{"formula": "an extra Rh atom in amorphous Si4O5N2", "case": "charge 0, mean over cells' lowest sites", "xc": "DFT-r2SCAN", "remark": "not checked against measurements; a learned potential made the glass", "solution energy (against bulk Rh) [eV]": 1.84, "solution energy (against a free Rh atom) [eV]": -3.57}
{"formula": "ordered In0.75Al0.25As", "sg": "P-43m, no. 215", "case": "point defect Pd_In, ordered alloy", "xc": "r²SCAN+rVV10", "remark": "this charge state isn't settled", "Bader charge of the Pd atom (defect charge +1) [e]": -0.07, "Bader charge of the Pd atom (defect charge -1) [e]": -0.11}
{"formula": "germanium interstitial in amorphous In2O3", "case": "ε_F = E_g/2, referenced to the VBM", "xc": "PBEsol on r²SCAN geometries", "remark": "not checked against measurements; a learned potential made the glass; the cell was lower at charge +3, which isn't counted", "most stable charge state [e]": 4}
{"formula": "additional Sn atom in carbon-doped oxide (SiCOH) with one methyl per Si atom", "case": "net charge +2, mean of per-cell minimum-energy sites", "xc": "DFT-r2SCAN", "remark": "the glass is a bond-switching model", "Bader charge of Sn [e]": 1.52, "net spin moment [μB]": 0.0}
{"formula": "α-GaN", "case": "(In_Ga + Mn_Ga) complex, charge +2, spin 1, about C1 symmetry, nucleus: Mn with 4 N at 1.78 to 1.82 Å, part of the defect and with the most spin", "xc": "r²SCAN on HSE06 geometries", "remark": "transition-metal guests' couplings missed their lab check; the orbital term is left out, and may be large", "isotropic ⁵⁵Mn hyperfine coupling a [MHz]": -57.2, "axial ⁵⁵Mn hyperfine coupling b (A∥ = a + 2b) [MHz]": 2.05}
{"formula": "CH2NH2* fragmentation step giving CH2* + NH2* on a CoSi2(110) slab with an Co/Si mixed termination", "xc": "rev-vdW-DF2", "C-N distance in the transition state (breaking bond) [Å]": 2.12, "magnitude of the transition state's imaginary frequency (rigid slab) [cm-1]": 477, "net Bader charge on the adsorbate in the transition state [e]": -1.11, "zero-point correction to the forward barrier [eV]": -0.13}
{"formula": "CuAu-I Ga0.5Al0.5As", "case": "point defect Fe_Al, ordered alloy", "xc": "DD-RSH-CAM", "distance from the Fe atom to its nearest neighbour, As (charge 0) [Å]": 2.47, "displacement of the Fe atom from the lattice site (charge 0) [Å]": 0.01, "distance from the Fe atom to its nearest neighbour, As (charge -1) [Å]": 2.50, "displacement of the Fe atom from the lattice site (charge -1) [Å]": 0.01}
{"formula": "adsorbed CH2CH2OH on Ru(0001) (cyclopentadienyl precoverage 1.9 nm⁻²)", "case": "periodic surface cell of 1.59 square nanometres", "xc": "optB88-vdW//rev-vdW-DF2", "remark": "the same calculation in rev-vdW-DF2 missed its lab check on clean surfaces", "formation energy (against CH4(g), H2O(g) and H2(g)) [eV]": 1.36}
{"formula": "Mo(PhMe)2 adsorbed on Mo(110) precovered with 9.1 CO per nm²", "case": "1.75 nm² cell", "xc": "r²SCAN+rVV10//rev-vdW-DF2", "remark": "the same calculation in rev-vdW-DF2 missed its lab check on clean surfaces", "adsorption energy (negative if bound) [eV]": -2.26, "change in adsorption energy from the clean surface (positive if weaker) [eV]": 0.08}
{"formula": "amorphous InGaO_x (In/Ga = 1/5)", "case": "O atom (bonded to 3 Ga; 2.75 Å from the defect) at an O vacancy (charge 0; the missing O was bonded to 3 Ga; nearest metals Ga at 1.5 Å, Ga at 1.8 Å, Ga at 2.4 Å, Ga at 2.9 Å and In at 3.6 Å)", "xc": "DFT-r2SCAN", "remark": "not checked against measurements; a learned potential made the glass; with the core hole its sign may differ", "initial-state O 1s binding-energy shift (relative to its element's mean in the defect-free film) [eV]": 0.28, "initial-state O 1s binding-energy shift (relative to the same atom without the defect) [eV]": -0.03}
{"formula": "organosilicate glass (SiCOH) with one methyl group to each Si (modelled as Si22C22O33H66)", "case": "reaction Si-O + H2S → Si-SH + H-O of one molecule with one Si-O bond, at one 1.64 Å bond picked for a low transition state, with the attacked Si bonded to 3 O and 1 C, and the leaving O to 2 Si at an angle of 127° to the bond", "xc": "rev-vdW-DF2 on r²SCAN+rVV10 geometries", "remark": "the same calculation in r2SCAN+rVV10 missed its lab check on reaction energies; the glass is a bond-switching model", "reaction energy (from the free gas and the empty glass, negative if favourable) [eV]": 0.50}
{"formula": "clean Si(111)(2×2), adatom–rest-atom model", "case": "surface Si atom (bonded to 3 Si, and to Al of the adsorbate; 1.1 Å below the adsorbate-free surface's top heavy atom; one of 2 alike) beside reacted AlMe2Cl (split into CH3AlCl (on Si) and CH3 (on Si)), coverage = 0.65/nm2", "xc": "r²SCAN on r²SCAN+rVV10 geometries", "remark": "the real surface's full reconstruction is left out; other products may be lower", "Bader charge of Si (ground state) [e]": -0.38, "Bader charge of Si (with the core hole, counting its charge) [e]": -1.51}
{"formula": "monoclinic HfO2", "case": "(Nb_Hf + Si_Hf) complex, charge 0, C1 symmetry, local vibrational mode: the highest of 2, mainly a stretch of O-Si", "xc": "DFT-r2SCAN", "remark": "its lab check passed, but had no case like this", "isotope shift of the harmonic wavenumber (³⁰Si in place of ²⁸Si at the defect's Si) [cm-1]": -5.3, "isotope shift of the harmonic wavenumber (¹⁸O in place of ¹⁶O at an O 1.64 Å from the defect's Si) [cm-1]": -38.7}
{"formula": "clean (1-102) facet of α-phase Al2O3", "case": "ordered monolayer of the alcohol C4H10O (R-OH → RO* + H*, R = butyl, H* on a surface anion)", "xc": "r²SCAN+rVV10 on rev-vdW-DF2 geometries", "remark": "this kind of calculation missed its lab check; at one density or more, protons moved, so the layer isn't quite the equation's product", "packing density with the lowest energy per molecule (out of 2.74 and 4.11) [molecules/nm²]": 2.74}
{"formula": "dissociation of adsorbed (CH3)2NNH2 to adsorbed N(CH3)2 and NH2 on the Ir(111) surface with PF3 preadsorbed at a coverage of 2.9 nm⁻²", "case": "periodic surface cell of 1.03 square nanometres", "xc": "harmonic transition-state theory on rev-vdW-DF2", "remark": "this method missed its lab check on clean surfaces' barriers; may be too fast, as any rise to the separated fragments isn't counted", "log10 of the forward rate constant in s⁻¹ (200 °C)": 11.2, "log10 of the forward rate constant in s⁻¹ (300 °C)": 11.6, "log10 of the forward rate constant in s⁻¹ (400 °C)": 11.9}
{"formula": "C interstitial defect in the vicinity of the nitrided SiO2/4H-SiC{0001} polar-face interface", "case": "0.4 Å into the 4H-SiC from interface 1, the Si face, (0001), of 4H-SiC against nitrided SiO2, bonded to 4 Si at charge +2, bonded to 4 Si at charge -2", "xc": "DFT-HSE06", "remark": "one site in one model; the defect moves or rebonds away from this site; a charge may be bound only by the small cell; its depth differs with its charge; this method missed its lab check", "effective correlation energy U (charge +1) [eV]": 0.73}